With DFT-PBEsol, we obtain for the Pt_Mn defect in MnGa4 (No. 229) (site fraction 1/8) (remark: doubtful) a total spin magnetic moment of the cell of 2.498 Bohr magnetons.

With WC, we obtain for the Bi_Ti defect in Sc2MnTiO6 (No. 146) (site fraction 1/4) a total spin magnetic moment of the cell of 19 Bohr magnetons and a maximum site-projected spin moment of 4.312 Bohr magnetons.

With DFT (LDA), we obtain for the Ba_Cs defect (8-fold site) in Cs3MnH5 (No. 140) (site fraction 1/12) a total spin magnetic moment of the cell of 19 Bohr magnetons and a maximum site-projected spin moment of 3.933 Bohr magnetons.

Calculations on the Si_Sn defect in Fe3Sn (No. 194) (site fraction 1/6) with HSE12s (remark: doubtful: the cells may differ in a second way, such as a distortion that only some of them made, so their differences needn't come from the stated change) yield a total spin magnetic moment of the cell of 57.5 Bohr magnetons and a maximum site-projected spin moment of 3.496 Bohr magnetons.

Calculations on the neutral As_i defect in CrAsSe (No. 29) (24-atom simulation cell) with DFT-PBEsol (remark: doubtful) yield a total spin magnetic moment of the cell of 15 Bohr magnetons and a maximum site-projected spin moment of 2.707 Bohr magnetons.

With WC, we obtain for the neutral v_P defect (site 2 of 5) in Ga5Al3P8 (No. 25) (32-atom simulation cell) (remark: doubtful: the moment doesn't fit the electron count, so bands are partly filled on this k-mesh) a total spin magnetic moment of the cell of 0.887 Bohr magnetons and a maximum site-projected spin moment of 0.179 Bohr magnetons.

With DFT-PBEsol, we obtain for the neutral v_Br defect in RbO4Br (No. 62) (48-atom simulation cell) a total spin magnetic moment of the cell of 3 Bohr magnetons and a maximum site-projected spin moment of 0.530 Bohr magnetons.

Calculations on the Sr_Rb defect (site 2 of 2) in CsRb4I5 (No. 166) (site fraction 1/12) with r²SCAN+D3(BJ)-ATM (remark: doubtful) yield a total spin magnetic moment of the cell of 0.206 Bohr magnetons and a maximum site-projected spin moment of 0.011 Bohr magnetons.